At the r2SCAN level, a Sb substitutional on Al in α-aluminum oxide (No. 167) (charge -2, atom: Al with 6 O at 1.88 to 2.21 Å, 2.7 Å from the defect) shows a net Bader charge on Al in the ground state of 2.46 e and an Al Bader charge variation ΔQ with respect to the perfect lattice of -0.05 e.